Computed values

Compound  Case  Method  Effective coordination number of O  Mean bond length of O [Å]
magnesium and niobium co-doped o-HfO$_{2}$ (Pbcn), dopant contents 3.12% Mg and 6.25% Nb of cation sites  relaxed lattice parameters and positions (zero stress), one Hf$_{29}$Nb$_{2}$MgO$_{64}$ SQS, no configurational averaging  r2SCAN+rVV10  2.9  2.072
vacancy-compensated Sc-doped Pca2₁ Hf$_{0.5}$Zr$_{0.5}$O$_{2}$, Sc on 12.5% of cation sites and vacancies on 3.12% of O sites  lattice-matched to the polar phase's (001) plane under +2% biaxial strain, own minimum-energy orientation, cation disorder from a single Hf$_{14}$Zr$_{14}$Sc$_{4}$O$_{62}$ SQS  r2SCAN+rVV10  3.4  2.139
titanium-doped Hf$_{0.25}$Zr$_{0.75}$O$_{2}$, monoclinic P21/c polymorph, 6.25% cation-site doping  relaxed lattice parameters and positions (zero stress), one Zr$_{23}$Hf$_{7}$Ti$_{2}$O$_{64}$ SQS, no configurational averaging  r2SCAN+rVV10  3.4  2.128
polar orthorhombic (Pca21) HfO$_{2}$ with Sr on 3.12% of the cation sites and Mo on 3.12% of the cation sites  relaxed lattice parameters and positions (zero stress), one Hf$_{30}$SrMoO$_{64}$ SQS, no configurational averaging  r2SCAN+rVV10  3.3  2.121